Compound & Theory & Remark & Result \\
\hline
CoRu/a-Al$_{2}$O$_{3}$ interface & r2SCAN & a learned potential made the glass & vacuum work function of the separated metal slab 4.494 eV; W$_{sep}$ (unrelaxed) 1.543 J/m^2 \\
crystalline TaTi/a-HfO$_{2}$ interface, interfacial oxygen 2 nm⁻² & r2SCAN & a learned potential made the glass & vacuum work function of the separated metal slab 4.310 eV; W$_{sep}$ (unrelaxed) 3.669 J/m^2 \\
GaTi/a-Al$_{2}$O$_{3}$ interface & r2SCAN & a learned potential made the glass & vacuum work function of the separated metal slab 3.866 eV; W$_{sep}$ (unrelaxed) 1.505 J/m^2 \\
crystalline Ti$_{3}$ZrN$_{4}$/a-ZrO$_{2}$ interface, interfacial oxygen 7 nm⁻² & r2SCAN & a learned potential made the glass & vacuum work function of the separated metal slab 5.435 eV \\